Computed values

## wurtzite AlN [P63mc], Cr on Al's site, charge +2, spin 1/2, about Cs symmetry, nucleus: N with 1 Cr at 1.79 Å and 3 Al at 1.97 to 2.03 Å, 1.79 Å from the atom with the most spin
r2SCAN on HSE06 geometries results
remark: in a test radical the isotropic part was over 25% off the all-electron value
isotropic hyperfine parameter A_iso of ¹⁴N: -4.11 MHz
dipolar hyperfine coupling T of ¹⁴N (A∥ = A_iso + 2T): 2.10 MHz